DFT results

Si5CGe4 [No. 44], (001) plane strained biaxially by +1.5%, remaining dimensions unchanged / GFN1-xTB (tight binding) (remark: without LO-TO splitting) / highest phonon wavenumber at q = 0 (without LO–TO splitting): 587 1/cm